Computed values

Si at the Σ9 (221)[1-10] symmetric tilt grain boundary in fcc Ir, interstitial, 4.51 solute atoms per nm²
functional: r²SCAN
nearest-neighbour Si–Ir spacing (minimum): 2.30 Å
min. Si-Si interatomic distance, d_min: 2.72 Å
Bader charge qB of the Si impurity: 1.78 e
expansion normal to the boundary relative to the clean boundary: 0.42 Å